crystal & symmetry & case & functional & magnetic moment per atom [μB per atom] \\
\hline
Co2AgCu2In & P-6m2 & - & optB88-vdW & 0.45 \\
Fe$_6$InSb & P4/mmm, no. 123 & +3.6% (001) biaxial strain, out-of-plane dimension fixed & HSE12 & 2.31 \\
Te$_5$Ti & Cmmm, no. 65 & - & r2SCAN & 0.22 \\
C8H5NiS5 & P21 & at 3 GPa & HISS & 0.05 \\